- reduced-density amorphous InGaZnO₄ (ρ = 5.53 g cm⁻³), In atom (bonded to 6 O at 2.12 to 2.23 Å), defect-free, melt-quenched sample 5: r²SCAN (remark: such values missed their lab check, which had only other elements; a learned potential made the glass) ¹¹⁵In NMR quadrupolar coupling parameter C_Q 141 MHz, quadrupolar asymmetry 0.80
- non-crystalline In–Ga–Zn oxide with [In]:[Ga]:[Zn] = 3:1:1, In atom (bonded to 6 O; 3.09 Å from the defect) at an O vacancy holding two H (charge +2; as one H on metal and a hydroxyl; the missing O was bonded to 3 In; nearest metals In at 1.8 Å, In at 2.5 Å, In at 2.7 Å, Zn at 3.3 Å and In at 3.5 Å): r²SCAN (remark: such values missed their lab check, which had only other elements; a learned potential made the glass) ¹¹⁵In NMR quadrupolar coupling parameter C_Q 263 MHz, quadrupolar asymmetry 0.55